Computed values

At the r²SCAN level, a neutral Ga vacancy (4-fold site) in Ba2AuGa3Ge4 (P-4m2) (30-atom cell, from the pure elements) (remark: doubtful) shows a ΔEf of 0.05 eV.
According to r²SCAN, a neutral Ge-on-Si antisite in LaIrGe2Si (I4mm) (25-atom cell, from the pure elements) has a ΔEf of 0.12 eV.
At the r2SCAN+SOC level, a neutral La(Al) center in cubic LaScAl2 intermetallic (Fm-3m, #225) (64-atom cell, from the pure elements) shows a ΔEf of 1.33 eV.
At the MS-PBEl level, a neutral Sr(Rh) center (site 3 of 3) in tetragonal Sr2YRh4Sb3 (strontium yttrium rhodium antimonide) (P-4m2, #115) (30-atom cell, from the pure elements) (remark: doubtful: it includes the strain energy of another functional's geometry) shows a ΔEf of 3.21 eV.
According to SG4, a neutral Sc-on-Al antisite in ScZnGaAl (Pmmm) (32-atom cell, from the pure elements) has a ΔEf of 0.62 eV.
According to r²SCAN, a neutral Ba(K) center in trigonal K2BaMnV2O8 (P-3m1, #164) (28-atom cell, from the pure elements) has a ΔEf of -0.92 eV.
According to MACE-MPA-0 (machine-learned potential), a neutral V(C) center (next to 2 Si and 2 Ti) in tetragonal TiSiC2 (P-4m2, #115) (32-atom cell, from the pure elements) has a ΔEf of 0.76 eV.
At the HSE06 level, a neutral S vacancy (site 4 of 4) in Mg3Pb4S7 (R-3m) (42-atom cell, from the pure elements) (remark: doubtful: it includes the strain energy of another functional's geometry) shows a ΔEf of 3.42 eV.
According to HSE06, a neutral S vacancy (site 2 of 2) in BaCu2S2 (Pnma) (40-atom cell, from the pure elements) (remark: doubtful: it includes the strain energy of another functional's geometry) has a ΔEf of 3.63 eV.
At the PBEsol level, a neutral V(P) center (site 2 of 3) in monoclinic GaAlPSb (Pm, #6) (24-atom cell, from the pure elements) shows a ΔEf of 3.22 eV.
At the LDA level, a neutral Al(i) center in tetragonal Ga2Al intermetallic (P4/mmm, #123) (54-atom cell, Ga-rich) (remark: doubtful: it includes the strain energy of another functional's geometry) shows a ΔEf of 0.14 eV.
According to MACE-MPA-0+D3(BJ) (machine-learned potential), a neutral I(Cl) center in tetragonal Cs2PdI2Cl4 (I4/mmm, #139) (36-atom cell, from the pure elements) has a ΔEf of 0.61 eV.
At the PBEsol level, a neutral V(Ir) center (next to 3 Co, 8 Ir and 1 Ni) in monoclinic Ir6CoNi intermetallic (C2/m, #12) (32-atom cell, from the pure elements) shows a ΔEf of 1.91 eV.
According to PBEsol, a neutral N(i) center in tetragonal MgRhCu2 intermetallic (P4/mmm, #123) (32-atom cell, from the pure elements) has a ΔEf of 0.25 eV.
According to HSE06, a neutral V(O) center (site 3 of 3) in triclinic Y3PO3 (P-1, #2) (28-atom cell, from the pure elements) (remark: doubtful: it includes the strain energy of another functional's geometry) has a ΔEf of 6.63 eV.
At the LDA level, a neutral Zn vacancy (site 5 of 6) in CdZn6Se7 (R3m) (42-atom cell, from the pure elements) (remark: doubtful: it includes the strain energy of another functional's geometry) shows a ΔEf of 3.48 eV.
According to HSE06, a neutral Al(Ga) center (site 3 of 4) in monoclinic Ga2AlN3 (gallium aluminum nitride) (Pm, #6) (24-atom cell, from the pure elements) (remark: doubtful: it includes the strain energy of another functional's geometry) has a ΔEf of -1.87 eV.
At the HSE06 level, a neutral Si-on-Ge antisite (site 5 of 11) in Sn2Ge11Si3 (Pm) (32-atom cell, from the pure elements) (remark: doubtful: it includes the strain energy of another functional's geometry) shows a ΔEf of 0.13 eV.
According to SOGGA, a neutral Sb(Br) center in trigonal CsSrSbBr6 (P312, #149) (27-atom cell, from the pure elements) (remark: doubtful: it includes the strain energy of another functional's geometry) has a ΔEf of 3.87 eV.
According to PBEsol, a neutral Ga(Si) center in hexagonal BaCaGa2Si2 (barium calcium gallium silicide) (P6_3/mmc, #194) (36-atom cell, from the pure elements) has a ΔEf of -0.06 eV.
At the HSE06 level, a neutral V(Sn) center (site 3 of 3) in tetragonal La2Pd3InSn4 intermetallic (P-4m2, #115) (30-atom cell, from the pure elements) (remark: doubtful: it includes the strain energy of another functional's geometry) shows a ΔEf of 1.25 eV.
At the PET-OMAD-S (machine-learned potential) level, a neutral V(Zr) center (site 1 of 2) in monoclinic Hf4Zr3N7 (hafnium zirconium nitride) (C2/m, #12) (42-atom cell, from the pure elements) shows a ΔEf of 2.95 eV.
According to SOGGA, a neutral V(Si) center (10-fold site) in orthorhombic Ti2TaSi6 (titanium tantalum silicide) (C222, #21) (36-atom cell, from the pure elements) (remark: doubtful: it includes the strain energy of another functional's geometry) has a ΔEf of 3.56 eV.
According to HSE06, a neutral Au(La) center in tetragonal La2Pt2Au intermetallic (P4/mbm, #127) (30-atom cell, from the pure elements) (remark: doubtful: it includes the strain energy of another functional's geometry) has a ΔEf of 2.59 eV.